Computed values

We ran r2SCAN on Hf on Al's site next to Si on Al's site in wurtzite AlN (P63mc) (charge 0, C1 symmetry) and found that its interatomic distance d_Si–N from the defect Si, averaged over 3 adjacent N atoms is 1.827 Å and its net integrated spin magnetization is 0 μ_B.